Computed values

Formula & Space group & Case & Theory & Result \\
\hline
LaInO3 & P63/mmc & -1% uniaxial strain along [11-20] & MACE-MPA-0+D3(BJ) (machine-learned potential) & energy relative to the unstrained structure 0.605 meV atom⁻¹; σ_uniaxial (tensile > 0) -1.226 GPa \\
Al3BSb3As & Amm2 & - & r2SCAN & harmonic mean of the directional hole effective masses 0.173 m0; highest zone-center phonon frequency of the computed cell 524.1 cm-1; alloy formation enthalpy from the Amm2 parent compounds Al₃BSb₄ and Al₃BAs₄ -42.87 meV atom⁻¹ \\